First-principles data

1. CrRh₃Ir₂ (#11): r²SCAN electrons per atom (filled shells, Cr 3d) 4.9, band centre from the Fermi level (filled shells, Cr 3d) -2.30 eV, electrons per atom (filled shells, Rh 4d) 8.2, band centre from the Fermi level (filled shells, Rh 4d) -3.19 eV, electrons per atom (filled shells, Ir 5d) 7.8, band centre from the Fermi level (filled shells, Ir 5d) -3.55 eV
2. ScPt₉Al₂ (#123): r²SCAN electrons per atom (filled shells, Sc 3d) 1.9, band centre from the Fermi level (filled shells, Sc 3d) -3.10 eV, electrons per atom (filled shells, Pt 5d) 9.0, band centre from the Fermi level (filled shells, Pt 5d) -3.56 eV, electrons per atom (filled shells, Al 3p) 2.1, band centre from the Fermi level (filled shells, Al 3p) -5.05 eV
3. Ti2SbS6 (C2/m): r2SCAN+rVV10 electrons per atom (filled shells, Ti 3d) 2.6, band centre from the Fermi level (filled shells, Ti 3d) -3.27 eV, electrons per atom (filled shells, Sb 5s) 1.6, band centre from the Fermi level (filled shells, Sb 5s) -10.06 eV, electrons per atom (filled shells, Sb 5p) 2.4, electrons per atom (filled shells, S 3p) 4.5
4. BaMoOF₄ (#57): r2SCAN+U electrons per atom (filled shells, F 2p) 5.7, band centre from the valence band top (filled shells, F 2p) -4.52 eV
5. NiMn2S4 (Fd-3m): r²SCAN electrons per atom (filled shells, Ni 3d) 8.6, band centre from the Fermi level (filled shells, Ni 3d) -2.35 eV, electrons per atom (filled shells, Mn 3d) 5.3, band centre from the Fermi level (filled shells, Mn 3d) -3.76 eV, electrons per atom (filled shells, S 3p) 4.7, band centre from the Fermi level (filled shells, S 3p) -4.12 eV
6. VPd9Sn2 (P4/mmm): r²SCAN electrons per atom (filled shells, V 3d) 3.6, band centre from the Fermi level (filled shells, V 3d) -1.99 eV, electrons per atom (filled shells, Pd 4d) 9.3, band centre from the Fermi level (filled shells, Pd 4d) -3.00 eV, electrons per atom (filled shells, Sn 5s) 1.4, band centre from the Fermi level (filled shells, Sn 5s) -7.78 eV
7. Ba₂Ag₅Al₄Ge (#38): r²SCAN electrons per atom (filled shells, Ge 4s) 1.5, band centre from the Fermi level (filled shells, Ge 4s) -8.43 eV, electrons per atom (filled shells, Ge 4p) 3.3, band centre from the Fermi level (filled shells, Ge 4p) -3.02 eV
8. BaCoGa (#129): r2SCAN+rVV10 electrons per atom (filled shells, Ba 5p) 6.0, band centre from the valence band top (filled shells, Ba 5p) -13.96 eV, electrons per atom (filled shells, Co 3d) 7.9, band centre from the valence band top (filled shells, Co 3d) -1.99 eV, electrons per atom (filled shells, Ga 4s) 1.5, band centre from the valence band top (filled shells, Ga 4s) -6.32 eV
9. La₆Mg₅Ga (#65): r²SCAN electrons per atom (filled shells, Ga 4p) 2.2, band centre from the Fermi level (filled shells, Ga 4p) -1.35 eV
10. K2CaCr2O8·2H2O (P-1): r²SCAN electrons per atom (filled shells, H 1s) 0.3, band centre from the valence band top (filled shells, H 1s) -6.64 eV
11. K₆MgBr₈ (#225): r2SCAN+rVV10 electrons per atom (filled shells, K 3p) 6.0, band centre from the valence band top (filled shells, K 3p) -11.47 eV, electrons per atom (filled shells, Br 4p) 5.8, band centre from the valence band top (filled shells, Br 4p) -0.63 eV
12. Ti4MnBi2 (I4/mcm): r²SCAN electrons per atom (filled shells, Bi 6p) 3.8, band centre from the Fermi level (filled shells, Bi 6p) -3.09 eV
13. Pd₄Ag₃Zn (#139): r²SCAN electrons per atom (filled shells, Pd 4d) 9.6, band centre from the Fermi level (filled shells, Pd 4d) -2.11 eV, electrons per atom (filled shells, Ag 4d) 9.8, band centre from the Fermi level (filled shells, Ag 4d) -4.17 eV, electrons per atom (filled shells, Zn 3d) 10, band centre from the Fermi level (filled shells, Zn 3d) -6.84 eV
14. C₁₆H₂₂N₈NiO₁₀ (#2): r2SCAN+rVV10 electrons per atom (filled shells, Ni 3d) 8.2, band centre from the valence band top (filled shells, Ni 3d) -1.06 eV, electrons per atom (filled shells, C 2p) 2.6, band centre from the valence band top (filled shells, C 2p) -4.96 eV, electrons per atom (filled shells, O 2p) 4.9, band centre from the valence band top (filled shells, O 2p) -4.01 eV
15. Sc₂V₄Ga₃N₃ (#15): r²SCAN electrons per atom (filled shells, Ga 4p) 2.5, band centre from the Fermi level (filled shells, Ga 4p) -3.37 eV, electrons per atom (filled shells, N 2p) 4.1, band centre from the Fermi level (filled shells, N 2p) -5.53 eV
16. ordered HgSe₀.₅S₀.₅ (#156): r2SCAN+rVV10 electrons per atom (filled shells, Hg 5d) 10, band centre from the Fermi level (filled shells, Hg 5d) -6.67 eV, electrons per atom (filled shells, Se 4p) 5.0, band centre from the Fermi level (filled shells, Se 4p) -2.56 eV, electrons per atom (filled shells, S 3p) 5.0, band centre from the Fermi level (filled shells, S 3p) -2.99 eV